DFT results

Compound	Case	Method	Remark	Shortest Bi–X distance (X = any atom) [Å]
Bi-atom interstitial in amorphous SiCN:H film material with hydrogen concentration of 39 at.%	charge +1, mean over cells' lowest sites	DFT (r2SCAN)	this method missed its lab check; the glass is a bond-switching model	2.19